Computed values

* MgO (space group Fm-3m), Zr on Mg's site, net spin 0 μB at charge +2 and 1 μB at charge +1: HSE06 hybrid DFT E(2+/+) - E_VBM 4.92 eV, E_CBM - E(2+/+) 1.62 eV
* initially bare α-quartz SiO2(0001), closed by siloxane bridges, after replacing 7.0 O per nm² by 2 Cl each, 1.44 nm² cell: r2SCAN+rVV10 (remark: a rebuilt layer, which a real surface needn't reach) average Bader charge before modification on lifted surface Si bonded to 3 added Cl 3.35 e, mean Bader charge on the modified surface, lifted Si bonded to 3 added Cl 3.13 e, average length on the unmodified surface of the back bonds to O that stay intact, for surface Si later lifted and bonded to 3 added Cl 1.610 Å, d_avg of uncleaved silicon–oxygen back bonds once the surface is modified (lifted surface Si carrying 3 added Cl) 1.616 Å
* beta-Si3N4, vanadium dopant on a silicon site, charge -1, spin 1, about Cs symmetry, nucleus: Si with 4 N at 1.69 to 1.75 Å, 3.16 Å from the atom with the most spin, mean of 2 alike: r2SCAN on HSE06 geometries (remark: the isotropic part lacks core polarization) Fermi-contact hyperfine coupling a for silicon-29 -14.1 MHz, axial component b of the ²⁹Si hyperfine tensor (A∥ = a + 2b) -0.88 MHz
* cubic Sc2O3 (space group Ia-3), N on O's site, net spin 1 μB at charge +2 and 0 μB at charge +1: HSE06 hybrid DFT ΔQ (+2/+1) 1.72 amu^½ Å, largest single-atom relaxation between charge states +2 and +1 0.12 Å
* unsupported (010) nanosheet comprising 6 cationic layers of orthorhombic Pca21-ZrO2, polar axis c, 2×1 cell, bare, doped with 2 N for O and 1 O vacancy per 54 Å² cell, dopants in the middle layers: one-shot HSE06 on r2SCAN+rVV10 orbitals and geometries (remark: not checked against measurements; includes a rearrangement of a face) dissolution energy of N from NH3 with formation of H2O 2.441 eV per N
* interstitial O in amorphous In-Ga-Zn oxide (In:Ga:Zn = 3:1:2), mean over sites: r2SCAN meta-GGA (remark: a learned potential made the glass; not checked against measurements; it may sooner change its charge at some sites; a lower hop is often missed; the sites that gave a value needn't be typical) lowest single-hop barrier (charge -2, the spare oxide ion moves on) 0.63 eV
* tetragonal ZrSiO4 (space group I41/amd), rhenium dopant on a zirconium site: r2SCAN meta-GGA rhenium Bader net charge at a total defect charge of +3 3.10 e, rhenium Bader net charge at a total defect charge of +2 2.92 e, rhenium Bader net charge at a total defect charge of +1 2.68 e, rhenium Bader net charge at a total defect charge of 0 2.37 e, rhenium Bader net charge at a total defect charge of -1 1.92 e, rhenium Bader net charge at a total defect charge of -2 1.32 e
* gas-phase abstraction ScCp2Cl + SiH3 → ScCp2 + SiH3Cl: r2SCAN-D4//ωB97X-D3(BJ) (remark: the same calculation in ωB97M-V missed its lab check on transition metals' reaction enthalpies) 298 K reaction enthalpy 44.7 kJ/mol
* clean (111) surface of Al, reaction Ni(CO)4 → Ni(CO)3* + CO* (dissociative adsorption), cell cross-section 1.10 nm² parallel to the surface: RPBE//r2SCAN+rVV10 (remark: not checked against measurements) E_ads before reaction (negative = bound) 0.79 eV, ΔE_rxn from the separated reactants to the product 0.23 eV, reaction energy ΔE, separated reactants → product, at the most favorable site found 0.18 eV
* shorted capacitor of polar (Pca21) Hf0.5Zr0.5O2 (001) on Ti-ended TiN(111) and under Mo(110), 8 cation planes thick, ordered alloy, rock-salt TiN and bcc Mo strained to fit the film, abrupt single-domain model, polarization counted from cubic fluorite, polarized away from the top interface: LDA on r2SCAN+rVV10 geometries (remark: not checked against measurements; the film became distorted at an interface) electric field in the film perpendicular to the interfaces (positive in the polarisation direction) -5.3 MV/cm
* aqueous conversion of [Y(C6H6O7)(H2O)5]⁺ (square antiprismatic, singlet, ligand bound by 1 alcohol OH and 2 carboxyl O, protonated at carboxyl O and coordinated alcohol O) to [Y(C6H6O7)(H2O)6]⁺ (square antiprismatic, singlet, ligand bound by 2 carboxyl O, protonated at alcohol O and carboxyl O), balanced by liquid water; ligand, in any protonation state: citrate: ωB97M-V/SMD//B3LYP-D4 with 12 explicit outer waters and a learned potential's vibrations (remark: not checked against measurements; unsure by about 10 kJ/mol) standard ΔG at 25 °C 21.0 kJ/mol
* gaseous ZrBr, name: zirconium monobromide: binary-encounter-Bethe (BEB) theory on G0W0 levels//ωB97X-D3(BJ) (remark: not checked against measurements; a ground state's spin is unsure) electron-impact TICS at 50 eV 11.8 Å², electron-impact TICS at 70 eV 11.5 Å², electron-impact TICS at 100 eV 10.5 Å², electron-impact TICS at 200 eV 7.71 Å², electron-impact TICS at 500 eV 4.28 Å², electron-impact TICS at 1000 eV 2.54 Å²
* reaction Zn(C2H5)2* → Zn(C2H5)* + C2H5* on Ir(111) precovered with 2.5 Me-amd per nm², 1.61 nm² cell, Me-amd: N,N'-dimethylacetamidinate: optB88-vdW//rev-vdW-DF2 (remark: the same calculation in rev-vdW-DF2 missed its lab check on clean surfaces' barriers; an adsorbed state may be short-lived; the saddle is mainly another motion than the bond's breaking) Ea from the adsorbed reactant 0.07 eV
* SiO2/4H-SiC(11-20), C atom (bonded to 1 C at 1.58 Å and 3 Si at 1.89 to 1.96 Å; 1.7 Å from the defect's centre; 3.7 Å into the 4H-SiC from the interface) at a Si vacancy (charge -1; spin moment 1 μB; 2.2 Å into the 4H-SiC from the interface) in a stack: HSE06 ΔSCF (remark: atoms' shifts narrowly missed their lab check; one small model of the interface; the mean of any spin-split line; includes a wider rearrangement of the stack; atoms move off their sites) XPS binding-energy shift of C 1s from the same atom's defect-free value 0.30 eV
* alpha-Al2O3 (space group R-3c), silver dopant on an aluminum site, charge 0, spin 1, about C3 symmetry, nucleus: Al with 6 O at 1.85 to 1.97 Å, 2.84 Å from the atom with the most spin, mean of 3 alike: DD-PBE0 on HSE06 geometries (remark: the isotropic part lacks core polarization) ²⁷Al Fermi contact coupling A_iso -4.56 MHz, ²⁷Al anisotropic hyperfine constant b (A∥ = a + 2b) 0.47 MHz
* a-In–Ga–Zn–O with cation ratio In:Ga:Zn = 3:1:1, In atom (neighbours O at 2.05, 2.12, 2.14, 2.17, 2.23 and 2.63 Å; nearest metal In at 3.13 Å; 2.89 Å from the defect) at interstitial H (charge +1; as a hydroxyl; nearest metals In at 2.3 Å, In at 2.6 Å, In at 2.7 Å, In at 2.9 Å and In at 3.3 Å): HSE06 ΔSCF on r2SCAN geometries (remark: not checked against measurements; a learned potential made the glass; includes a lasting rearrangement of the glass; without the cell's charged background, about 0.2 eV higher per unit of positive charge) In 3d binding energy relative to the average for indium in the defect-free film -0.40 eV
* the reaction Hf(CH3)* → Hf* + CH3* on Hf/N-terminated HfN(100): r2SCAN+rVV10//rev-vdW-DF2 (remark: the same calculation in rev-vdW-DF2 missed its lab check) Ea from the adsorbed reactant 1.10 eV
* gaseous WCl4(OiPr)2, name: tetrachlorodiisopropoxotungsten: G0W0@ωB97X-D3(BJ)//ωB97X-D3(BJ) (remark: not checked against measurements) ionization energy of occupied level 1, counted from the highest, degenerate levels grouped 10.3 eV, ionization energy of occupied level 2, counted from the highest, degenerate levels grouped 10.7 eV, ionization energy of occupied level 3, counted from the highest, degenerate levels grouped 10.8 eV, ionization energy of occupied level 4, counted from the highest, degenerate levels grouped 10.9 eV, ionization energy of occupied level 5, counted from the highest, degenerate levels grouped 11.1 eV, ionization energy of occupied level 6, counted from the highest, degenerate levels grouped 11.2 eV
* a free-standing (111) film of 6 cation layers cut from polar orthorhombic (Pca21) Hf0.5Zr0.5O2, polar axis c, Hf and Zr in alternate planes, 1×2 cell, with 2 × (OH⁻ added on the positive face and H⁺ added on the negative face), doped with 2 La for Hf and 1 O vacancy per 91 Å² cell, dopants in the outermost cation layer at the polarization's negative face: r2SCAN on r2SCAN+rVV10 geometries (remark: not checked against measurements; includes a lasting rearrangement of the host; sensitive to the arrangement of H) vacuum-level offset of the doped film minus that of the undoped film (positively polarized surface relative to negatively polarized surface) 0.55 eV
* trigonal W2C (space group P-31m), fluorine interstitial defect, most stable position, F coordination: 8 C + 6 W, F precursor: HF, by-product: H2: PBEsol on rescaled r2SCAN geometries (remark: not checked against measurements) energy of solution ΔE_sol (ZPE not included) 3.22 eV, solution energy including r2SCAN zero-point energy 3.14 eV
* amorphous InGaZnO4 surface model (OH coverage = 6.9 nm⁻²), band of the Si-O stretch of O bonded to Ga and Si (one mode per cell) at the reacting site before the step O-Si(SiCl3)Cl2* + H2O → O-Si(SiCl3)Cl(OH)* + HCl (earlier: Si2Cl6 binds at O-H and loses Cl as HCl; SiCl3 = trichlorosilyl), cell covering 1.2 square nanometres: DFT (PBEsol) (remark: one small patch, and a learned potential made the glass) d_avg of the bonds involved in the stretching mode 1.597 Å
* gas-phase ion-pair formation e⁻ + Co(C2Me2)(CO)2(NO) → Co(C2Me2)(CO)(NO)⁻ + CO⁺ + e⁻, C2Me2: 2-butyne: B2GP-PLYP-D3(BJ)//ωB97X-D3(BJ) (remark: not checked against measurements; the double hybrid and the other functionals disagree) thermochemical onset at 0 K 15.04 eV
* reaction MoH2Cp2* → MoH2(cyclo[CCHCHCHCH])(Cp)* + H* on Mo(110) precovered with 6.8 O per nm², 1.75 nm² of surface per periodic cell: harmonic transition-state theory on rev-vdW-DF2 (remark: this method missed its lab check on clean surfaces' barriers; an adsorbate's ring lies on the surface, and has nearly left its metal; may be too fast, as any rise to the separated fragments isn't counted) log10 of the rate constant of the forward reaction in s⁻¹ at 200 °C 1.2, log10 of the rate constant of the forward reaction in s⁻¹ at 300 °C 3.4, log10 of the rate constant of the forward reaction in s⁻¹ at 400 °C 4.8
* pristine RuAl(110), ordered monolayer of the alcohol C18H38O (R-OH → RO* + ½ H2, R = octadecyl), 1-molecule cell, 3.99 molecules/nm²: optB88-vdW on rev-vdW-DF2 geometries (remark: not checked against measurements; r2SCAN+rVV10's magnetism here may be an artefact) per-molecule reaction energy ΔEr (from the uncoated surface and gaseous reactant, ΔEr < 0 favorable) -3.20 eV
* tetragonal TiAlN2 (space group I41/amd), iridium dopant on a titanium site, atomically ordered alloy: r2SCAN meta-GGA q_Bader(Ir) 1.04 e, μ(Ir) 0 μ_B, relaxation volume 1.4 Å^3, nearest Ir–N separation 2.10 Å
* clean Ge(001)-(2×1) surface, reaction Ga(C2H5)3(g) → Ga(C2H5)2* + C2H5* (dissociative adsorption; the two halves go to the two atoms of one dimer) at whichever two nearby dimer atoms give the lowest path (bare Ge and bare Ge), cell cross-section 2.56 nm² parallel to the surface: HSE06-D3(BJ)//r2SCAN+rVV10 (remark: not checked against measurements) E_ads before reaction (negative = bound) -1.36 eV, ΔE_rxn from the separated reactants to the product -2.50 eV, reaction energy ΔE, separated reactants → product, at the most favorable site found -2.55 eV
* MeOH adsorbed on bare IrO2(110), coverage 0.83 per nm², intact: vdW-DF2 (remark: the thin slab distorts) closest bonding distance of adsorbate O to surface Ir 2.16 Å
* cubic RhAl (space group Pm-3m), zinc dopant on a rhodium site, chemical potentials bounded by the elemental phases or spontaneous vacancy formation, competing compounds not considered: PBEsol on r2SCAN geometries (remark: not checked against measurements) heat of solution of bulk zinc at the Rh-rich limit 2.67 eV, heat of solution of bulk zinc at the Al-rich limit 0.73 eV
* free-standing (-111) slab of monoclinic (P21/c) HfO2 with 6 cation layers, with 2 H2O taken up on each face, doped with 2 N for O and 1 O vacancy per 44 Å² cell, dopants in the outermost cation layer: r2SCAN+rVV10 (remark: not checked against measurements) dissolution energy of N from NH3 with formation of H2O 1.209 eV per N
* GaN, indium dopant on a gallium site adjacent to a cadmium dopant on a gallium site, charge +1, spin 1, about C1 symmetry, nucleus: Ga with 4 N at 1.93 to 1.95 Å, 5.19 Å from the atom with the most spin: r2SCAN on HSE06 geometries ⁶⁹Ga nuclear quadrupole coupling eQV_zz/h 9.50 MHz, atomic spin population (Voronoi partitioning) -0.002 electrons
* Ti5Si3 (space group P63/mcm), He trapped at a vacancy of Si, He next to 2 Ti: r2SCAN+rVV10 on rescaled r2SCAN geometries (remark: not checked against measurements) Eb of interstitial He to the vacancy (no ZPE, Eb > 0 for attraction) 0.96 eV, vacancy trap binding energy for the helium interstitial (attraction positive, r2SCAN ZPVE included) 0.96 eV
* gas-phase reaction Ru(dmpd)2 + Si(NH2)4 → Ru(dmpd)(NH2) + Si(NH2)3(CH(C(CH2)(CH3))2), second reactant: a molecular model of an amino group; surface modeled: silicon nitride; dmpd: 2,4-dimethylpentadienyl: transition-state theory with Eckart tunneling on ωB97M-V//ωB97X-D3(BJ) (remark: not checked against measurements; another of the model's groups binds in the highest saddle, which may lie too low; a lower saddle may exist) log10 k_HPL at 100 °C (k in cm³/molecule/s) -41.1, log10 k_HPL at 200 °C (k in cm³/molecule/s) -35.6, log10 k_HPL at 300 °C (k in cm³/molecule/s) -32.2, log10 k_HPL at 400 °C (k in cm³/molecule/s) -29.8